First-principles data

When a 3-atom Al cluster on bare Si(100), with buckled dimers (p(2×2)) (lowest form found, unreacted with the surface) is calculated with r2SCAN+rVV10 (remark: this method missed its lab check), the cluster binding energy per atom vs. separated adatoms on the surface (positive = bound) is 0.63 eV, the ΔE for detaching one adatom to infinite separation on the surface is 0.58 eV, the E/atom above the bulk metal is -0.17 eV and the binding energy per atom relative to free atoms (positive = bound) is 3.91 eV.